Calculated properties

Q: What does DFT-PBE give for InGa3Al2N6 (P3m1)?
A: The calculated energy gap is 1.03 eV.

Task: estimate the BLYP+D3(BJ) result for In2GaAlN4 (Cm).
Answer: calculated energy gap 0.92 eV

Task: estimate the GW (G0W0 from LDA) result for HfSiO4 (Cmmm).
Answer: calculated energy gap 3.98 eV
When HfSiO4 (amorphous) is measured, the band gap is 6.0 eV.

Task: estimate the HSE06@PBE result for InGa3Al2P6 (Cm).
Answer: calculated energy gap 2.12 eV